{"compound": "yttrium at the coincidence-lattice interface of copper (111) with the nitrogen-terminated (111) face of TiN", "system": "lowest-energy site, one solute atom per 0.66 nm², 4:3 surface unit cell match, twist angle 30°, TiN strain -2.4% and -2.4%", "method": "r2SCAN", "remark": "an idealized interface, with no sites tried inside the TiN; the two sides sheared, so it depends on the coverage", "shortest Y-N distance from the solute [Å]": 2.22, "shortest Y-Cu distance from the solute [Å]": 2.61, "shortest Y-Ti distance from the solute [Å]": 3.05, "Bader charge of solute Y [e]": 1.72, "V_Vor(Y solute) [Å^3]": 12.3}